Crystal  Space group  Case  experiment  Functional  Remark  Result
TiInB  P-6m2  -  -  r2SCAN  -  formation energy -0.62 eV per atom
Ti3Al7  P-4m2  -  -  r2SCAN  -  net magnetic moment 0.00 μB per atom
B4CoRe  Pmma  (001) surface, no spin  -  PBEsol  -  surface energy 2.33 J/m²
orthorhombic perovskite GaLaO3  -  -  band gap = 4.4 eV (orthorhombic perovskite)  HSE06  -  calculated band gap 5.42 eV
W3CrNi4B4  Pmn21  -  -  r2SCAN  the magnetic order is undecided  largest atomic moment 2.04 μB; magnetisation 0.00 T; size of the spin polarisation at Fermi level 0.00 %; lead of parallel spins over the best other order -4 meV per magnetic atom
Al4B9Sc6  P-3m1  -  -  r2SCAN  -  formation energy -0.67 eV per atom
Cu3LiS7Si2Zn  Cc  (130) surface  -  r2SCAN  -  surface energy 0.44 J/m²
ordered Li3Ba0.5Ca1.5PN4  P-3m1  -  -  r2SCAN  -  density 3.36 g/cm³; energy above competing phases 34 meV/atom; cohesive energy 4.11 eV/atom
CoTe4W  Pmn21  (001) surface  -  r2SCAN  -  surface energy 0.06 J/m²
Cd2GeS4  Fd-3m  -  -  HSE06 with spin-orbit coupling  -  excess of the least direct gap over the band gap by HSE06 with spin-orbit coupling 0.00 eV; narrowing of HSE06's band gap by spin-orbit coupling 0.01 eV
Bi4K3Se2Y5  R-3m  -  -  r2SCAN+rVV10  -  density 5.13 g/cm³; energy above competing phases 26 meV/atom; cohesive energy 4.08 eV/atom; states at Fermi level 0.21 per eV per atom
TiRe  Pm-3m  (211) surface  -  PBEsol  -  surface energy 3.23 J/m²
BeMgTe2  Pna21  copper at the beryllium position  -  the study of a defect (r2SCAN, against HSE06's band edges, with one trapped carrier's self-interaction removed)  -  defect's formation energy in mid-gap, under the growth that favours it -0.23 eV
La3Rh2O7  Cmc21  (100) surface  -  r2SCAN  -  surface energy 0.83 J/m²
GeMnRh  Ima2  -  -  r2SCAN  -  largest atomic moment 3.93 μB; size of the spin polarisation at Fermi level 36 %; lead of parallel spins over the best other order 51 meV per magnetic atom
Lu3O24SiTaV7  P1  -  -  HSE06  -  calculated least direct gap 2.60 eV; density 5.89 g/cm³